Simulation summary

formula  symmetry  system  functional  computed bandgap [eV]
InAlPSb  R3m  +2% biaxial strain parallel to (0001)  rVV10  0.00